Within r2SCAN with half a core hole, an O atom (neighbours Ga at 1.92 Å (which has 5 O), In at 2.05 Å (5 O), In at 2.13 Å (5 O)) in non-crystalline In–Ga–Zn oxide with [In]:[Ga]:[Zn] = 10:1:1 (defect-free, quenched sample 2, 1 eV broadening, energy scale calibrated to ZnO's measured peak) (remark: not checked against measurements; a learned potential made the glass) is found to have a peak cross-section of the O K-edge absorption (1st of 4 peaks) of 1.00 Mb, a peak cross-section of the O K-edge absorption (2nd of 4 peaks) of 0.85 Mb, a peak cross-section of the O K-edge absorption (3rd of 4 peaks) of 0.73 Mb and a peak cross-section of the O K-edge absorption (4th of 4 peaks) of 0.50 Mb.